DFT results

According to DFT (PBEsol), B-vacancy-assisted migration of B-site Y in zinc-blende boron nitride (path: the lowest for long-range travel, charge -3) (remark: not checked against measurements) has a migration barrier E<sub>m</sub> of 4.51 eV, a ΔV<sub>m</sub> (> 0 if the migration barrier rises under compression) of 0.9 Å^3, a strain derivative of the migration barrier for biaxial strain in the (001) plane (tensile positive), minimum over orientations of -147 meV/%, a rate of change of the diffusion barrier with equibiaxial tensile strain in the (001) plane, highest value over orientations of 196 meV/%, a (∂E<sub>m</sub>/∂ε)_min over orientations, uniaxial stress along [110], tension positive of -224 meV/% and a max. dE_m/dε over orientations (uniaxial stress ∥ [110], tensile ε > 0) of 223 meV/%.

According to DFT (PBEsol), diffusion of the interstitial O along the coincidence interface of Si-terminated CoSi2(111) with β-Si3N4(0001) (domain-matched at 4:1 surface unit cells, 0° twist, Si<sub>3</sub>N<sub>4</sub> carrying strains of -1.2% and -1.2%) (remark: the same calculation in r2SCAN missed its lab check; an idealized interface; depends on the coverage, as the cell is narrow) has an energy barrier to migration along [-101] of 2.58 eV, an energy barrier to migration along [1-21] of 2.58 eV, a migration barrier along the easiest direction, referenced to bulk of 1.69 eV and a migration barrier in the easiest direction minus the bulk's, plus the segregation energy of -0.47 eV.

At the RPBE level, diffusion of the interstitial H along the (113) twin boundary in C54 TiSi2 (with a the shortest axis and c the longest) (remark: not checked against measurements) shows an energy barrier to migration along [1-10] of 0.84 eV, an in-plane diffusion barrier normal to [1-10] of 0.86 eV, a migration barrier along the easiest direction, referenced to bulk of 0.46 eV and a migration barrier in the easiest direction minus the bulk's, plus the segregation energy of -0.11 eV.

According to PBEsol on r2SCAN geometries, interstitial Li diffusion in hexagonal AlNTi<sub>2</sub> (space group P6<sub>3</sub>/mmc, No. 194) (remark: not checked against measurements; a structure wasn't relaxed in its final electronic state) has an in-plane migration barrier, (001) plane of 0.55 eV, an upper bound on the migration barrier for three-dimensional diffusion of 4.06 eV and a solution energy at the highest saddle point, relative to bulk Li of 2.49 eV.

At the DFT (PBEsol) level, diffusion of the pair of substitutional Ti and a vacancy on Rh sites along the Σ5 (310)[001] symmetric tilt grain boundary in CsCl-type RhAl (remark: not checked against measurements) shows an energy barrier to migration along [001] of 1.51 eV.

At the PBEsol on r2SCAN geometries level, vacancy-mediated La diffusion in tetragonal niobium trialuminide (space group I4/mmm, No. 139) (Al-site substitutional–vacancy pair, vacancy also on the Al site) (remark: not checked against measurements; activation energies built on it missed their lab check) shows an in-plane migration barrier, (001) plane of 2.59 eV, an upper bound on the migration barrier for three-dimensional diffusion of 3.09 eV and a maximum saddle-point energy of the dopant-moving jumps, with the lowest dopant–vacancy pair as zero of 2.59 eV.

According to RPBE on r2SCAN geometries, Ir migration by the vacancy mechanism in MoSi2 (space group I4/mmm) (on Mo's site, paired with a vacancy of Mo) (remark: not checked against measurements; an upper bound; activation energies built on it missed their lab check) has an in-plane migration barrier, (001) plane of 5.72 eV, an upper bound on the migration barrier for three-dimensional diffusion of 8.63 eV and a maximum saddle-point energy of the dopant-moving jumps, with the lowest dopant–vacancy pair as zero of 4.06 eV.

According to optB86b-vdW on r2SCAN geometries, vacancy-mediated Ti diffusion in trigonal Al<sub>3</sub>Ni<sub>2</sub> (space group P-3m1, No. 164) (Ni-site substitutional–vacancy pair, vacancy also on the Ni site) (remark: not checked against measurements; an upper bound; activation energies built on it missed their lab check) has an in-plane migration barrier, (001) plane of 2.28 eV, an upper bound on the migration barrier for three-dimensional diffusion of 2.81 eV and a maximum saddle-point energy of the dopant-moving jumps, with the lowest dopant–vacancy pair as zero of 1.95 eV.

At the RPBE level, diffusion of the pair of substitutional Cl and a vacancy on Al sites along the coincidence interface of Al3Sc(111) with Ru(0001) (3:13 lattice match, 16.1° rotation, strains of 2.7% and 2.7% in Ru) (remark: the same calculation in r2SCAN missed its lab check; an idealized interface) shows an energy barrier to migration along [10-1] of 1.97 eV, an energy barrier to migration along [-12-1] of 1.97 eV, a migration barrier along the easiest direction, referenced to bulk of 0.56 eV and a migration barrier in the easiest direction minus the bulk's, plus the segregation energy of -0.52 eV.

According to DFT (r2SCAN), vacancy-mediated Cd diffusion in trigonal ditungsten carbide (space group P-31m, No. 162) (W-site substitutional–vacancy pair, vacancy also on the W site) (remark: not checked against measurements; activation energies built on it missed their lab check) has an in-plane migration barrier, (001) plane of 3.36 eV, an upper bound on the migration barrier for three-dimensional diffusion of 3.61 eV and a maximum saddle-point energy of the dopant-moving jumps, with the lowest dopant–vacancy pair as zero of 3.36 eV.

According to hybrid DFT (HSE06), Sc-vacancy-assisted migration of Sc-site Ge in cubic scandia (path: the lowest for long-range travel, charge -2) (remark: not checked against measurements) has a migration barrier E<sub>m</sub> of 2.42 eV.

At the hybrid DFT (HSE06) level, Y-vacancy-assisted migration of Y-site Zn in C-type yttria (path: the lowest for long-range travel, charge -4) (remark: the pair may not be bound; not checked against measurements) shows a migration barrier E<sub>m</sub> of 2.52 eV.

At the hybrid DFT (HSE06) level, interstitial vanadium diffusion in diamond (carbon) (path: the lowest for long-range travel, charge +1) shows a migration barrier E<sub>m</sub> of 2.98 eV.

At the DFT (PBEsol) level, diffusion of the pair of substitutional Cl and a vacancy on Cu sites along the Σ5 (310)[001] symmetric tilt grain boundary in θ-CuAl2 (remark: not checked against measurements; a lower path may exist) shows an energy barrier to migration along [001] of 1.54 eV.

At the DFT (r2SCAN) level, La migration by the vacancy mechanism in Ti2CN (space group I41/amd) (an ordered alloy, on Ti's site, paired with a vacancy of Ti) (remark: not checked against measurements; activation energies built on it missed their lab check) shows an in-plane migration barrier, (001) plane of 4.37 eV, an upper bound on the migration barrier for three-dimensional diffusion of 4.53 eV and a maximum saddle-point energy of the dopant-moving jumps, with the lowest dopant–vacancy pair as zero of 2.40 eV.

At the DFT (r2SCAN) level, V<sub>Rh</sub> migration in orthorhombic rhodium silicide (space group Pnma, No. 62) (self-diffusion, lattice parameters ordered b < a < c) (remark: not checked against measurements; activation energies built on it missed their lab check) shows an in-plane migration barrier, (001) plane of 2.82 eV and an upper bound on the migration barrier for three-dimensional diffusion of 3.37 eV.

At the DFT (r2SCAN) level, vacancy-mediated Sn diffusion in cubic AlMo<sub>3</sub> (space group Pm-3n, No. 223) (Mo-site substitutional–vacancy pair, vacancy also on the Mo site) (remark: not checked against measurements; an upper bound; activation energies built on it missed their lab check) shows an activation energy for migration in the [010] direction of 4.12 eV, an upper bound on the migration barrier for three-dimensional diffusion of 4.30 eV and a maximum saddle-point energy of the dopant-moving jumps, with the lowest dopant–vacancy pair as zero of 2.62 eV.

At the PBEsol on r2SCAN geometries level, vacancy-mediated Ir diffusion in cubic cobalt disilicide (space group Fm-3m, No. 225) (starting from Ir_Si + V_Si, lowest-energy pair with Ir moved to the Co site) (remark: not checked against measurements; an upper bound; a lower path may be missing; activation energies built on it missed their lab check) shows an E<sub>m</sub> (3D) of 2.09 eV and a maximum saddle-point energy of the dopant-moving jumps, with the lowest dopant–vacancy pair as zero of 0.89 eV.

At the DFT (r2SCAN) level, vacancy-mediated Bi diffusion in cubic zirconium nitride (space group Fm-3m, No. 225) (N-site substitutional–vacancy pair, vacancy also on the N site) (remark: not checked against measurements; activation energies built on it missed their lab check) shows an E<sub>m</sub> (3D) of 3.06 eV and a maximum saddle-point energy of the dopant-moving jumps, with the lowest dopant–vacancy pair as zero of 2.58 eV.

According to DFT (r2SCAN), Y migration by the vacancy mechanism in IrO2 (space group P42/mnm) (on Ir's site, paired with a vacancy of Ir) (remark: not checked against measurements; a structure wasn't relaxed in its final electronic state; activation energies built on it missed their lab check) has an activation energy for migration in the [001] direction of 4.65 eV, an upper bound on the migration barrier for three-dimensional diffusion of 5.04 eV and a maximum saddle-point energy of the dopant-moving jumps, with the lowest dopant–vacancy pair as zero of 2.93 eV.

According to DFT (r2SCAN), vacancy-mediated Rh diffusion in orthorhombic molybdenum mononitride (space group Pnma, No. 62) (substituting for Mo, with an Mo vacancy partner, cell setting b < c < a) (remark: not checked against measurements; the perfect host can distort, which makes this less sure; activation energies built on it missed their lab check) has an activation energy for migration in the [010] direction of 2.63 eV, an upper bound on E<sub>m</sub> for in-plane migration in (100) of 2.94 eV, an upper bound on the migration barrier for three-dimensional diffusion of 3.06 eV and a maximum saddle-point energy of the dopant-moving jumps, with the lowest dopant–vacancy pair as zero of 1.75 eV.

According to RPBE on r2SCAN geometries, Ga migration by the vacancy mechanism in VN (space group P-6m2) (on V's site, paired with a vacancy of V) (remark: not checked against measurements; a structure wasn't relaxed in its final electronic state; activation energies built on it missed their lab check) has an in-plane migration barrier, (001) plane of 2.49 eV, an upper bound on the migration barrier for three-dimensional diffusion of 2.85 eV and a maximum saddle-point energy of the dopant-moving jumps, with the lowest dopant–vacancy pair as zero of 0.88 eV.

According to optB86b-vdW on r2SCAN geometries, interstitial Cd diffusion in cubic zirconium carbide (space group Fm-3m, No. 225) (remark: not checked against measurements) has an E<sub>m</sub> (3D) of 3.06 eV, a solution energy at the highest saddle point, relative to bulk Cd of 10.88 eV, a relative energy of the true interstitial configuration, referenced to the most stable configuration with the atom on a host site of 1.96 eV and an activation energy for migration as a true interstitial, with no stop on a host atom's site of 1.10 eV.

At the optB86b-vdW on r2SCAN geometries level, vacancy-mediated Rh diffusion in orthorhombic dimolybdenum carbide (space group Pbcn, No. 60) (on the Mo site, paired with a V_Mo, axes a < c < b) (remark: not checked against measurements; activation energies built on it missed their lab check) shows an activation energy for migration in the [001] direction of 2.79 eV, an upper bound on E<sub>m</sub> for in-plane migration in (010) of 2.84 eV and an upper bound on the migration barrier for three-dimensional diffusion of 2.84 eV.

At the DFT (r2SCAN) level, vacancy-mediated Ta diffusion in cubic RuTi (space group Pm-3m, No. 221) (starting from Ta_Ru + V_Ru, lowest-energy pair with Ta moved to the Ti site) (remark: not checked against measurements; an upper bound; activation energies built on it missed their lab check) shows an E<sub>m</sub> (3D) of 4.08 eV and a maximum saddle-point energy of the dopant-moving jumps, with the lowest dopant–vacancy pair as zero of 2.18 eV.

At the optB86b-vdW on r2SCAN geometries level, interstitial Os diffusion in hexagonal hafnium diboride (space group P6/mmm, No. 191) (remark: not checked against measurements) shows an in-plane migration barrier, (001) plane of 3.46 eV, an upper bound on the migration barrier for three-dimensional diffusion of 4.10 eV, a relative energy of the true interstitial configuration, referenced to the most stable configuration with the atom on a host site of 3.04 eV and an activation energy for migration as a true interstitial, with no stop on a host atom's site of 0.42 eV.

According to PBEsol on r2SCAN geometries, vacancy-mediated Rh diffusion in hexagonal molybdenum phosphide (space group P-6m2, No. 187) (Mo-site substitutional–vacancy pair, vacancy also on the Mo site) (remark: not checked against measurements; activation energies built on it missed their lab check) has an in-plane migration barrier, (001) plane of 3.97 eV, an upper bound on the migration barrier for three-dimensional diffusion of 5.56 eV and a maximum saddle-point energy of the dopant-moving jumps, with the lowest dopant–vacancy pair as zero of 1.50 eV.

At the DFT (r2SCAN) level, interstitial Rh diffusion in cubic niobium monocarbide (space group Fm-3m, No. 225) (remark: not checked against measurements) shows an E<sub>m</sub> (3D) of 1.69 eV and a solution energy at the highest saddle point, relative to bulk Rh of 8.60 eV.

At the DFT (r2SCAN) level, vacancy-mediated Os diffusion in cubic nickel monoaluminide (space group Pm-3m, No. 221) (starting from Os_Al + V_Al, lowest-energy pair with Os moved to the Ni site) (remark: not checked against measurements; a lower, disordered structure isn't counted; an upper bound; activation energies built on it missed their lab check) shows an E<sub>m</sub> (3D) of 2.31 eV and a maximum saddle-point energy of the dopant-moving jumps, with the lowest dopant–vacancy pair as zero of 1.47 eV.

At the optB86b-vdW on r2SCAN geometries level, Ti migration by the interstitial mechanism in Ta2AlC (space group P63/mmc) (remark: not checked against measurements; a lower, disordered structure isn't counted; a lower resting form isn't counted) shows an in-plane migration barrier, (001) plane of 0.94 eV and a solution energy at the highest saddle point, relative to bulk Ti of 3.32 eV.

According to RPBE on r2SCAN geometries, vacancy-mediated Ni diffusion in cubic ruthenium monosilicide (space group Pm-3m, No. 221) (Si-site substitutional–vacancy pair, vacancy also on the Si site) (remark: not checked against measurements; activation energies built on it missed their lab check) has an E<sub>m</sub> (3D) of 2.65 eV and a maximum saddle-point energy of the dopant-moving jumps, with the lowest dopant–vacancy pair as zero of 2.65 eV.

At the DFT (PBEsol) level, P-vacancy-assisted migration of P-site S in 3C-gallium phosphide (path: the lowest for long-range travel, charge -2) (remark: not checked against measurements) shows a migration barrier E<sub>m</sub> of 2.47 eV.